Calculated properties

| Formula | Symmetry | Case | Theory | Remark | Result |
|---|---|---|---|---|---|
| C54 titanium digermanide | - | (001) facet, 10.9 Å thick | LDA | - | work function 4.3 eV |
| InMgPt | F-43m, no. 216 | (110) facet, 8.9 Å thick | HSE06 | - | density of states within about 0.2 eV of the Fermi level 0.360 states/eV per atom |
| BiCsNa₂ | Fm-3m, no. 225 | (110) facet, 11.5 Å thick | r²SCAN | - | mean distance to the nearest neighbour 3.339 Å; distance between the film's outermost nuclei 12.14 Å; shortest distance between two atoms 3.141 Å |
| CuScSeSrTe₂ | Cmcm, no. 63 | neutral antisite Sc on the Sr sublattice, 36-site supercell, all Δμ = 0 relative to the elemental phases | SevenNet-0+D3(BJ) (machine-learned potential) | - | defect formation energy 1.5 eV |
| Ba₂SeTe | P4/mmm, no. 123 | - | WC | - | theoretical band gap 0.8 eV |
| Pt₂ScZn | I4/mmm, no. 139 | neutral Sc vacancy, 32-atom simulation cell | r²SCAN+rVV10 | - | density of states within about 0.4 eV of the Fermi level 0.288 states/eV per atom |
| AlCl₆Sc | R3, no. 146 | - | PET-OMat-S+D3(BJ) (machine-learned potential) | - | bulk modulus 19 GPa |
| BiC₄Y₈ | C2/m, no. 12 | neutral C vacancy (site 2 of 2), 26-site supercell, all Δμ = 0 relative to the elemental phases | vdW-DF | doubtful: it includes the strain energy of another functional's geometry | defect formation energy 1.7 eV |
| Zr4FeGa | P4/mcc | - | r²SCAN+rVV10 | - | density of states within about 0.4 eV of the Fermi level 1.120 states/eV per atom |
| V5P3 | P63/mcm | neutral V vacancy (15-fold site), 32-atom cell, P-rich | MACE-MPA-0 (machine-learned potential) | - | defect formation energy 0.6 eV |
| B2 ruthenium monosilicide | - | Cu replacing Ru, 1 of 16 replaced | r²SCAN+rVV10 | - | density of states within about 0.4 eV of the Fermi level 0.203 states/eV per atom |
| Cd₂Hg₃S₂Se₃ | Cm, no. 8 | - | Stillinger-Weber (force field) | - | volume 27 Å³ per atom |